First-principles data

With r2SCAN, we obtain for SrAgP (space group #194) an average atomic basin volume of strontium from Bader analysis of 18.7 Å^3, an average atomic basin volume of silver from Bader analysis of 22.9 Å^3 and an average atomic basin volume of phosphorus from Bader analysis of 28.4 Å^3.

Calculations on ScPt₃Ga₂ (space group #194) with r2SCAN yield an Im ε_inter at ħω = 3 eV of 15 and an Im ε_inter at ħω = 5 eV of 9.3.